Calculated properties

GaB$_{3}$N$_{3}$P [No. 25] by PBE+D3(BJ) (remark: doubtful) => reciprocal of the direction-averaged inverse hole effective mass 0.462 mₑ
MgZn7O8 [Pm] by PBEsol => reciprocal of the direction-averaged inverse hole effective mass 0.507 mₑ
SrPbSnTiO$_{6}$ [No. 82] by r2SCAN => reciprocal of the direction-averaged inverse hole effective mass 1.281 mₑ
ordered Mg$_{0.5}$Zn$_{0.5}$O [No. 8], +4.5% [010] uniaxial strain, lateral dimensions fixed by PBE => reciprocal of the direction-averaged inverse hole effective mass 1.118 mₑ, energy relative to the unstrained structure 14.55 meV per atom, uniaxial stress σ (positive in tension) 8.475 GPa
CsLuC$_{2}$O$_{6}$ [No. 15], -2% strain applied along the [100] axis by PBE (remark: doubtful) => reciprocal of the direction-averaged inverse hole effective mass 3.008 mₑ
ordered CdS$_{0.5}$Se$_{0.5}$ [No. 160], +1.5% (0001) biaxial strain, out-of-plane dimension fixed by PBE => reciprocal of the direction-averaged inverse hole effective mass 0.218 mₑ, energy relative to the unstrained structure 3.538 meV per atom, ⟨σ$_{∥}$⟩ (tension positive) 1.585 GPa
ordered Tl$_{3}$Si$_{0.5}$Ge$_{0.5}$F$_{7}$ [No. 65], under 1.5 GPa by PBEsol (remark: doubtful) => reciprocal of the direction-averaged inverse hole effective mass 1.108 mₑ
magnesium zinc selenide MgZn$_{2}$Se$_{3}$ [No. 44], +1.5% strain applied along the [001] axis by GLLB-SC => reciprocal of the direction-averaged inverse hole effective mass 0.381 mₑ
PbCdSSe [No. 156] by PBE => reciprocal of the direction-averaged inverse hole effective mass 0.703 mₑ
ordered WS$_{1.25}$Se$_{0.75}$ [No. 156], (0001)-plane biaxial strain: -3% by PBE+D3(BJ) => reciprocal of the direction-averaged inverse hole effective mass 1.382 mₑ, energy relative to the unstrained structure 30.26 meV per atom, ⟨σ$_{∥}$⟩ (tension positive) -9.251 GPa
Ag$_{2}$TaSbO$_{6}$ [No. 148], +5.4% shear deformation between [1$\bar{1}$00] and [0001] by PBEsol (remark: doubtful) => reciprocal of the direction-averaged inverse hole effective mass 1.608 mₑ
Al$_{2}$BN$_{3}$ [No. 186], under 12 GPa by PBEsol => reciprocal of the direction-averaged inverse hole effective mass 0.856 mₑ
AsGa$_{2}$AlN$_{4}$ [No. 6] by LDA (remark: doubtful) => reciprocal of the direction-averaged inverse hole effective mass 0.884 mₑ
SnSi$_{5}$C$_{6}$ [No. 156], under 6 GPa by PBE => reciprocal of the direction-averaged inverse hole effective mass 0.574 mₑ
YAlTaNbO$_{8}$ [No. 3] by PBEsol => reciprocal of the direction-averaged inverse hole effective mass 2.132 mₑ
rock-salt CsF by LDA => reciprocal of the direction-averaged inverse hole effective mass 1.571 mₑ
lithium lead tungsten oxide Li$_{2}$PbWO$_{6}$ [No. 83], in the Li$_{2}$TiWO$_{6}$ lattice by PBEsol (remark: doubtful) => reciprocal of the direction-averaged inverse hole effective mass 1.333 mₑ
2H-PbI$_{2}$, (0001)-plane biaxial strain: -2.4% by LDA => reciprocal of the direction-averaged inverse hole effective mass 0.550 mₑ
potassium gold fluoride KAuF$_{4}$ [No. 140] by PBE+D3(BJ) (remark: doubtful) => reciprocal of the direction-averaged inverse hole effective mass 3.303 mₑ
indium aluminum oxide InAlO$_{3}$ [No. 140] by PBEsol (remark: doubtful) => reciprocal of the direction-averaged inverse hole effective mass 2.307 mₑ
GaAlBN$_{3}$ [No. 8] by r2SCAN (remark: doubtful) => reciprocal of the direction-averaged inverse hole effective mass 0.916 mₑ
PbAl2HfO6 [P4/mmm] by r2SCAN (remark: doubtful) => reciprocal of the direction-averaged inverse hole effective mass 0.480 mₑ
Sr$_{3}$TeO$_{6}$ [No. 148] by r2SCAN => reciprocal of the direction-averaged inverse hole effective mass 2.099 mₑ
ScGe$_{2}$SbTe$_{5}$ [No. 156] by rVV10 => reciprocal of the direction-averaged inverse hole effective mass 0.160 mₑ, Voigt–Reuss–Hill shear modulus 21.43 GPa, Young's modulus E in the Hill approximation 54.81 GPa, elastic stiffness c11 76.91 GPa, elastic stiffness c12 22.66 GPa
Al2O3 [R3m], -2.4% uniaxial strain along [0001] by PBE+D4 => reciprocal of the direction-averaged inverse hole effective mass 0.785 mₑ, energy relative to the unstrained structure 6.161 meV per atom, uniaxial stress σ (positive in tension) -9.088 GPa
tin bismuth tantalum oxide Sn$_{2}$BiTaO$_{6}$ [No. 25] by LDA (remark: doubtful) => reciprocal of the direction-averaged inverse hole effective mass 1.437 mₑ
monoclinic Li$_{2}$MnO$_{3}$, +1.6% strain applied along the [010] axis by WC (remark: doubtful) => reciprocal of the direction-averaged inverse hole effective mass 2.891 mₑ
lithium gold chloride LiAuCl$_{2}$ [No. 166], in the LiAgCl$_{2}$ lattice by PBE+D3 => reciprocal of the direction-averaged inverse hole effective mass 1.034 mₑ
SbBN2 [P-3m1] by GLLB-SC => reciprocal of the direction-averaged inverse hole effective mass 0.573 mₑ
ordered SrHf$_{0.5}$Ti$_{0.5}$O$_{3}$ [No. 25], (010)-plane biaxial strain: -1.5% by r2SCAN+rVV10 => reciprocal of the direction-averaged inverse hole effective mass 1.361 mₑ
ordered Ba$_{0.5}$Sr$_{0.5}$ZnOS [No. 38], (001)-plane biaxial strain: -1.5% by r2SCAN+rVV10 => reciprocal of the direction-averaged inverse hole effective mass 0.685 mₑ
WMoO4 [P-6m2] by PBE+D3(BJ) => reciprocal of the direction-averaged inverse hole effective mass 0.494 mₑ